First-principles data

platinum interstitial in amorphous Si3N4 (charge state -1, averaged over the lowest-energy site in each cell) was studied in r²SCAN (remark: this method missed its lab check; a learned potential made the glass; the guest binds to a flaw of the glass in some cells; charge or spin leaves the guest in some cells), where its first-neighbour distance of the Pt atom equals 2.11 angstrom.